Q: What does r2SCAN+rVV10 give for vacancy-compensated Be-doped HfO2 in the antipolar Pbca structure, 3.12% Be on cation sites, 1.56% V_O on O sites (in-plane lattice fixed to the polar phase's (001) plane at -2% biaxial strain, most stable orientation of this phase, one Hf31BeO63 special quasirandom structure) (remark: not checked against measurements)?
A: The shortest edge of the pseudocubic cell is 4.932 Å, the middle edge of the pseudocubic cell is 5.127 Å and the longest edge of the pseudocubic cell is 5.214 Å.

Task: estimate the DFT-PBEsol result for antipolar orthorhombic (Pbca) ZrO2 with V on 6.25% of the cation sites and N on 3.12% of the anion sites (stress-free, one quasi-random Zr30V2O62N2 cell) (remark: not checked against measurements).
Answer: shortest edge of the pseudocubic cell 5.003 Å, middle edge of the pseudocubic cell 5.059 Å and longest edge of the pseudocubic cell 5.230 Å

Q: What does DFT-HSE06 give for tetragonal HfO2 in P42/nmc with Y at 6.25% and Ce at 3.12% of the cation sites and O vacancies at 1.56% of the O sites for charge neutrality (stress-free, Hf29Y2CeO63 SQS supercell, one configuration) (remark: not checked against measurements; the tetragonal cell is distorted, and is tetragonal only on average)?
A: The shortest edge of the pseudocubic cell is 5.108 Å, the middle edge of the pseudocubic cell is 5.112 Å and the longest edge of the pseudocubic cell is 5.175 Å.

Task: estimate the DFT-PBEsol result for antipolar orthorhombic (Pbca) Hf0.75Zr0.25O2 with La on 12.5% of the cation sites and compensating vacancies on 3.12% of the O sites (stress-free, one quasi-random Hf21Zr7La4O62 cell) (remark: not checked against measurements).
Answer: shortest edge of the pseudocubic cell 5.065 Å, middle edge of the pseudocubic cell 5.143 Å and longest edge of the pseudocubic cell 5.277 Å

Task: estimate the DFT-PBEsol result for HfO2 in the tetragonal P42/nmc phase with 1.56% anion-site C substitution and compensating vacancies on 1.56% of the O sites (unstrained Hf32CO62 supercell) (remark: not checked against measurements; the tetragonal cell is distorted, and is tetragonal only on average).
Answer: shortest edge of the pseudocubic cell 5.061 Å, middle edge of the pseudocubic cell 5.091 Å and longest edge of the pseudocubic cell 5.152 Å

Q: What does DFT (LDA) give for vacancy-compensated Ag-doped ZrO2 in the antipolar Pbca structure, 6.25% Ag on cation sites, 4.69% V_O on O sites (stress-free, Zr30Ag2O61 SQS supercell, one configuration) (remark: not checked against measurements)?
A: The shortest edge of the pseudocubic cell is 4.975 Å, the middle edge of the pseudocubic cell is 5.075 Å and the longest edge of the pseudocubic cell is 5.204 Å.

Q: What does DFT-r2SCAN give for antipolar Pbca HfO2 co-doped with 3.12% Sc on the cation sublattice and 1.56% H on the anion sublattice (stress-free, Hf31ScO63H SQS supercell, one configuration) (remark: not checked against measurements)?
A: The shortest edge of the pseudocubic cell is 5.005 Å, the middle edge of the pseudocubic cell is 5.064 Å and the longest edge of the pseudocubic cell is 5.225 Å.

Task: estimate the DFT-r2SCAN result for ZrO2 in the tetragonal P42/nmc structure with Tm replacing 6.25% of the cations, charge-balanced by vacancies on 1.56% of the O sites (stress-free, Zr30Tm2O63 SQS supercell, one configuration) (remark: not checked against measurements).
Answer: shortest edge of the pseudocubic cell 5.106 Å, middle edge of the pseudocubic cell 5.110 Å and longest edge of the pseudocubic cell 5.204 Å

Task: estimate the DFT-r2SCAN result for antipolar orthorhombic (Pbca) ZrO2 with Eu on 6.25% of the cation sites and compensating vacancies on 1.56% of the O sites (stress-free, one quasi-random Zr30Eu2O63 cell) (remark: not checked against measurements).
Answer: shortest edge of the pseudocubic cell 5.067 Å, middle edge of the pseudocubic cell 5.132 Å and longest edge of the pseudocubic cell 5.288 Å

Q: What does DFT-r2SCAN give for polar orthorhombic (Pca21) Hf0.5Zr0.5O2 with Ga on 12.5% of the cation sites and compensating vacancies on 3.12% of the O sites (in-plane lattice fixed to the polar phase's (111) plane at 0% biaxial strain, most stable orientation of this phase, one Hf14Zr14Ga4O62 special quasirandom structure) (remark: not checked against measurements)?
A: The shortest edge of the pseudocubic cell is 5.025 Å, the middle edge of the pseudocubic cell is 5.088 Å and the longest edge of the pseudocubic cell is 5.267 Å.

Task: estimate the r2SCAN+rVV10 result for Hf0.25Zr0.75O2:Ba (3.12 cat%) in the monoclinic P21/c phase with compensating V_O on 1.56% of sites (stress-free, Zr24Hf7BaO63 SQS supercell, one configuration) (remark: not checked against measurements).
Answer: shortest edge of the pseudocubic cell 5.116 Å, middle edge of the pseudocubic cell 5.249 Å and longest edge of the pseudocubic cell 5.286 Å

Q: What does DFT (LDA) give for antipolar orthorhombic (Pbca) Hf0.5Zr0.5O2 with La on 6.25% of the cation sites and Ta on 6.25% of the cation sites (clamped to the polar phase's (001) plane at -2% biaxial strain, in its own lowest orientation, one quasi-random Hf14Zr14La2Ta2O64 cell) (remark: not checked against measurements)?
A: The shortest edge of the pseudocubic cell is 4.934 Å, the middle edge of the pseudocubic cell is 5.112 Å and the longest edge of the pseudocubic cell is 5.217 Å.

Q: What does DFT-r2SCAN give for antipolar orthorhombic (Pbca) HfO2 with La on 6.25% of the cation sites and compensating vacancies on 1.56% of the O sites (clamped to the polar phase's (111) plane at -3% biaxial strain, in its own lowest orientation, one quasi-random Hf30La2O63 cell) (remark: not checked against measurements)?
A: The shortest edge of the pseudocubic cell is 4.979 Å, the middle edge of the pseudocubic cell is 5.049 Å and the longest edge of the pseudocubic cell is 5.210 Å.

Q: What does DFT (LDA) give for polar orthorhombic (Pca21) Hf0.5Zr0.5O2 with Sr on 3.12% of the cation sites and compensating vacancies on 1.56% of the O sites (in-plane lattice fixed to the polar phase's (001) plane at +1% biaxial strain, most stable orientation of this phase, one Zr16Hf15SrO63 special quasirandom structure) (remark: not checked against measurements)?
A: The shortest edge of the pseudocubic cell is 4.977 Å, the middle edge of the pseudocubic cell is 5.053 Å and the longest edge of the pseudocubic cell is 5.259 Å.

Task: estimate the DFT-r2SCAN result for non-polar orthorhombic (Pbcn) HfO2 with Al on 6.25% of the cation sites and Nb on 6.25% of the cation sites (clamped to the polar phase's (001) plane at 0% biaxial strain, in its own lowest orientation, one quasi-random Hf28Al2Nb2O64 cell) (remark: not checked against measurements).
Answer: shortest edge of the pseudocubic cell 4.991 Å, middle edge of the pseudocubic cell 5.257 Å and longest edge of the pseudocubic cell 5.590 Å

Task: estimate the DFT-r2SCAN result for antipolar Pbca Hf0.5Zr0.5O2 co-doped with 6.25% Al and 6.25% Gd on the cation sublattice and charge-compensated by 3.12% vacancies on the O sublattice (stress-free, Hf14Zr14Al2Gd2O62 SQS supercell, one configuration) (remark: not checked against measurements).
Answer: shortest edge of the pseudocubic cell 5.055 Å, middle edge of the pseudocubic cell 5.085 Å and longest edge of the pseudocubic cell 5.221 Å

Q: What does DFT-PBEsol give for HfO2:Lu (6.25 cat%) in the monoclinic P21/c phase with compensating V_O on 1.56% of sites (in-plane lattice fixed to the polar phase's (111) plane at -2% biaxial strain, most stable orientation of this phase, one Hf30Lu2O63 special quasirandom structure) (remark: not checked against measurements; the monoclinic phase is strongly distorted)?
A: The shortest edge of the pseudocubic cell is 5.039 Å, the middle edge of the pseudocubic cell is 5.144 Å and the longest edge of the pseudocubic cell is 5.334 Å.

Q: What does DFT-r2SCAN give for antipolar orthorhombic (Pbca) ZrO2 with Sc on 12.5% of the cation sites and compensating vacancies on 3.12% of the O sites (clamped to the polar phase's (111) plane at -2% biaxial strain, in its own lowest orientation, one quasi-random Zr28Sc4O62 cell) (remark: not checked against measurements)?
A: The shortest edge of the pseudocubic cell is 5.012 Å, the middle edge of the pseudocubic cell is 5.086 Å and the longest edge of the pseudocubic cell is 5.207 Å.

Task: estimate the DFT (LDA) result for non-polar orthorhombic (Pbcn) Hf0.75Zr0.25O2 with Ge on 3.12% of the cation sites (stress-free, one quasi-random Hf23Zr8GeO64 cell) (remark: not checked against measurements).
Answer: shortest edge of the pseudocubic cell 4.906 Å, middle edge of the pseudocubic cell 5.121 Å and longest edge of the pseudocubic cell 5.587 Å

Q: What does DFT-HSE06 give for m-phase ZrO2 (P21/c), Mg dopant at 3.12% of cation sites, O vacancies at 1.56% (charge-compensating) and 3.12% (uncompensated) of O sites (stress-free, Zr31MgO61 SQS supercell, one configuration) (remark: not checked against measurements)?
A: The shortest edge of the pseudocubic cell is 5.150 Å, the middle edge of the pseudocubic cell is 5.178 Å and the longest edge of the pseudocubic cell is 5.313 Å.

Task: estimate the DFT-r2SCAN result for non-polar orthorhombic (Pbcn) Hf0.5Zr0.5O2 with Sn on 6.25% of the cation sites (clamped to the polar phase's (111) plane at +2% biaxial strain, in its own lowest orientation, one quasi-random Hf15Zr15Sn2O64 cell) (remark: not checked against measurements).
Answer: shortest edge of the pseudocubic cell 5.026 Å, middle edge of the pseudocubic cell 5.206 Å and longest edge of the pseudocubic cell 5.570 Å

Q: What does r2SCAN+rVV10 give for ZrO2 in the tetragonal P42/nmc structure with Al replacing 12.5% of the cations, charge-balanced by vacancies on 3.12% of the O sites (in-plane lattice fixed to the polar phase's (111) plane at +2% biaxial strain, most stable orientation of this phase, one Zr28Al4O62 special quasirandom structure) (remark: not checked against measurements; the tetragonal cell is distorted, and is tetragonal only on average)?
A: The shortest edge of the pseudocubic cell is 5.081 Å, the middle edge of the pseudocubic cell is 5.104 Å and the longest edge of the pseudocubic cell is 5.242 Å.

Task: estimate the r2SCAN+rVV10 result for Pbcn-phase Hf0.5Zr0.5O2 with Ti substituting 12.5% of the cations (in-plane lattice fixed to the polar phase's (111) plane at +2% biaxial strain, most stable orientation of this phase, one Hf14Zr14Ti4O64 special quasirandom structure) (remark: not checked against measurements).
Answer: shortest edge of the pseudocubic cell 4.982 Å, middle edge of the pseudocubic cell 5.148 Å and longest edge of the pseudocubic cell 5.496 Å

Task: estimate the DFT-PBEsol result for Pca2₁ HfO2 with La on 6.25% and Nb on 6.25% of the cation sites (in-plane lattice fixed to the polar phase's (001) plane at -2% biaxial strain, most stable orientation of this phase, one Hf28La2Nb2O64 special quasirandom structure) (remark: not checked against measurements).
Answer: shortest edge of the pseudocubic cell 4.955 Å, middle edge of the pseudocubic cell 5.147 Å and longest edge of the pseudocubic cell 5.273 Å